Compound  Space group  Case  Method  Remark  Surface energy [J/m2]
Ba3Sr  Cmcm  (001) surface, 6.8 Å film  r2SCAN  -  0.33
Cu3O2F2  P21/c  (010) surface, 12.0 Å film  PBEsol  doubtful  0.67
tetragonal Pt5Cu4(100) surface  I4/mmm  16.1 Å film  HSE06  doubtful: it includes the strain energy of another functional's geometry  1.64
tetragonal Ca2Rh(101) surface  I4/mcm  11.5 Å film  PBEsol  -  0.77
tetragonal ordered W0.5Mo0.5Al(110) surface  P4mm  4.6 Å film  LDA  doubtful: it includes the strain energy of another functional's geometry  2.02
BaCu  R-3m  (11-20) surface, 4.4 Å film  r2SCAN+SOC  doubtful: it includes the strain energy of another functional's geometry  0.53
SrCoSeO6  P312  (11-20) surface, 7.3 Å film  PBEsol  -  0.90
tetragonal CaNi2Ga2(100) surface  P4/nmm  8.2 Å film  rev-vdW-DF2  doubtful: it includes the strain energy of another functional's geometry  1.26
KZnP  P63/mmc  (11-20) surface, 8.1 Å film  PBEsol  -  0.59
InGa2Sn  P4/nmm  (100) surface, 9.8 Å film  PBEsol  -  0.47
tetragonal Ta2Ru3IrAl2(110) surface  P4mm  10.8 Å film  r2SCAN  -  2.16
Nb4Ru5Ir  P-1  (100) surface, 8.9 Å film  PET-OMAD-S (machine-learned potential)  -  2.48
monoclinic Mg2Zn3Al2(100) surface  C2/m  9.1 Å film  PBEsol  -  0.79
tetragonal In2PBi(110) surface  I-42d  4.5 Å film  PBEsol  -  0.38
trigonal BaIrGeO6(11-20) surface  P312  7.7 Å film  MACE-MPA-0 (machine-learned potential)  not the ground state  0.66
RuSeTe  P213  (001) surface, 6.2 Å film  PET-MAD-S 1.6 (machine-learned potential)  -  0.94
trigonal PtCuAl(11-20) surface  P-3m1  6.4 Å film  vdW-DF2  doubtful: it includes the strain energy of another functional's geometry  0.81
tetragonal CaIr4Si2(001) surface  P4_2/mnm  7.6 Å film  PBEsol  -  2.38
tetragonal SrGa6(101) surface  P4/nbm  9.5 Å film  HSE06  doubtful: it includes the strain energy of another functional's geometry  0.85
orthorhombic Zr5CN4(010) surface  Immm  9.1 Å film  PET-OMAD-S (machine-learned potential)  -  1.47
tetragonal Mn2NiAl3(110) surface  P4/mmm  7.8 Å film  PBEsol  -  2.07
hexagonal SrPd2Ga(10-10) surface  P6_3/mmc  3.8 Å film  SevenNet-l3i5 (machine-learned potential)  -  1.00
triclinic Ta3W2Mo2(001) surface  P-1  11.9 Å film  MACE-MPA-0 (machine-learned potential)  -  3.41
tetragonal VMn5Ga4(110) surface  P4/mmm  4.0 Å film  r2SCAN  doubtful: it includes the strain energy of another functional's geometry  1.16